DFT results

(101)[010] symmetric tilt grain boundary in C11b MoSi2, boundary-normal tension at 0 K under lateral constraint, 30-site bicrystal (narrowest 3.2 Å across), GB-to-GB distance 15 Å, 450 eV cutoff energy, strain relative to the clean cell's length; r²SCAN (remark: not fully relaxed); radius of the largest void, to the nearest nucleus (at 18% strain) 2.5 Å; largest lateral slip between neighbouring atoms (at 18% strain) 0.7 Å
Σ9 (221)[1$\bar{1}$0] symmetric tilt grain boundary in face-centred cubic Al with Bi replacing Al at the boundary, 0.48 nm² of boundary per Bi atom, tensile test along the boundary normal at T = 0 K, in-plane lattice constants held fixed, 80-site bicrystal, shortest in-plane dimension 5.6 Å, boundary separation 14 Å, zero strain at the length of the solute-free bicrystal; r²SCAN (remark: not fully relaxed); radius of the largest void, to the nearest nucleus (at 27% strain) 3.9 Å; largest lateral slip between neighbouring atoms (at 27% strain) 4.2 Å